DFT results

DFT (PBE) run on MgAl2 in P-3m1 finished: near-Fermi-level density of states (DOS, window half-width ≈ 0.2 eV) = 0.361 states/eV per atom, mean carrier speed at the Fermi energy = 11.58 10⁵ m/s
r2SCAN meta-GGA run on Ag2CuSn in P3m1, at 5 GPa finished: near-Fermi-level density of states (DOS, window half-width ≈ 0.2 eV) = 0.323 states/eV per atom
PW91 run on InCa in Pm-3m, no. 221 finished: near-Fermi-level density of states (DOS, window half-width ≈ 0.2 eV) = 0.491 states/eV per atom, mean carrier speed at the Fermi energy = 8.916 10⁵ m/s
DFT (PBE) run on In2NAs in P3m1, no. 156, -0.5% (0001) biaxial strain finished: near-Fermi-level density of states (DOS, window half-width ≈ 0.2 eV) = 0.206 states/eV per atom, strain energy per atom = 0.505 meV per atom, mean biaxial stress (tension positive) = -0.607 GPa
DFT (PBEsol) run on FeMn in Pm-3m, no. 221, under uniaxial strain of -3% in the [111] direction finished: near-Fermi-level density of states (DOS, window half-width ≈ 0.2 eV) = 1.142 states/eV per atom, mean carrier speed at the Fermi energy = 3.046 10⁵ m/s, near-EF spin polarization = 53.37 %, highest spin moment of any atom = 1.584 Bohr magnetons, strain energy per atom = 13.43 meV per atom, longitudinal stress in uniaxial tension (+) or compression (−) = -13.96 GPa
r2SCAN meta-GGA run on PdCoSbAs in Pmm2, no. 25, -2.4% (001) biaxial strain finished: near-Fermi-level density of states (DOS, window half-width ≈ 0.2 eV) = 0.522 states/eV per atom, strain energy per atom = 10.69 meV per atom, mean biaxial stress (tension positive) = -4.226 GPa
r2SCAN meta-GGA run on Ru2CeMgO6 in R32, no. 155, 2 GPa finished: near-Fermi-level density of states (DOS, window half-width ≈ 0.2 eV) = 0.400 states/eV per atom, near-EF spin polarization = -99.32 %, highest spin moment of any atom = 0.854 Bohr magnetons
DFT (PBEsol) run on Co3NiSi4 in R3, at 1.5 GPa finished: near-Fermi-level density of states (DOS, window half-width ≈ 0.2 eV) = 0.386 states/eV per atom
r²SCAN+rVV10 run on Zr2W2C3 in R3m finished: near-Fermi-level density of states (DOS, window half-width ≈ 0.2 eV) = 0.414 states/eV per atom
r2SCAN meta-GGA run on ZrTi3Si2Ge2 in Pm, at 8 GPa finished: near-Fermi-level density of states (DOS, window half-width ≈ 0.2 eV) = 0.357 states/eV per atom
DFT (PBEsol) run on Zn3PSb in Pmm2, -2.4% biaxial strain in the (001) plane (remark: doubtful) finished: near-Fermi-level density of states (DOS, window half-width ≈ 0.2 eV) = 0.192 states/eV per atom, strain energy per atom = 8.302 meV per atom
DFT (PBE) run on YMo4N5 in P4/mmm, +3% uniaxial strain along [001], other dimensions held finished: near-Fermi-level density of states (DOS, window half-width ≈ 0.2 eV) = 0.765 states/eV per atom
AM05 run on Pd4GeTi in P-6m2, no. 187, 6 GPa finished: near-Fermi-level density of states (DOS, window half-width ≈ 0.2 eV) = 0.706 states/eV per atom
RPBE run on C15 Zn2Zr in Fd-3m, no. 227 finished: near-Fermi-level density of states (DOS, window half-width ≈ 0.2 eV) = 1.270 states/eV per atom
DFT (PBE) run on Sn2Cu3Ni3 in P-6m2, no. 187 finished: near-Fermi-level density of states (DOS, window half-width ≈ 0.2 eV) = 0.519 states/eV per atom
DFT-LDA run on HgPbSSe in P-6m2, no. 187 finished: near-Fermi-level density of states (DOS, window half-width ≈ 0.2 eV) = 0.197 states/eV per atom
MS2 run on BaWO3 in Pm-3m finished: near-Fermi-level density of states (DOS, window half-width ≈ 0.2 eV) = 0.336 states/eV per atom
vdW-DF-C09 run on IrOS in Cmmm, no. 65 finished: near-Fermi-level density of states (DOS, window half-width ≈ 0.2 eV) = 0.565 states/eV per atom
optB88-vdW run on ReTiS2Se2 in R3m, no. 160 finished: near-Fermi-level density of states (DOS, window half-width ≈ 0.2 eV) = 0.681 states/eV per atom
DFT-LDA run on SbGa2AlN4 in P-42m finished: near-Fermi-level density of states (DOS, window half-width ≈ 0.2 eV) = 0.263 states/eV per atom
SCAN run on ScInO3 in R3m, no. 160 (remark: doubtful) finished: near-Fermi-level density of states (DOS, window half-width ≈ 0.2 eV) = 0.054 states/eV per atom
rev-vdW-DF2 run on MnBeSbCl in Cm, no. 8 finished: near-Fermi-level density of states (DOS, window half-width ≈ 0.2 eV) = 0.173 states/eV per atom, highest spin moment of any atom = 3.976 Bohr magnetons
r2SCAN meta-GGA run on Nb6CN2 in P-3m1, no. 164, -1% (0001) biaxial strain (remark: doubtful: the average over energy may be far from the value at the Fermi level itself, and can even change the other way) finished: near-Fermi-level density of states (DOS, window half-width ≈ 0.2 eV) = 0.412 states/eV per atom
DFT (PBE) run on B1 germanium carbide finished: near-Fermi-level density of states (DOS, window half-width ≈ 0.2 eV) = 0.449 states/eV per atom, mean carrier speed at the Fermi energy = 7.013 10⁵ m/s, GH = 94.02 GPa, VRH Young's modulus = 233.9 GPa, stiffness matrix element C11 = 245.6 GPa, stiffness matrix element C12 = 105.8 GPa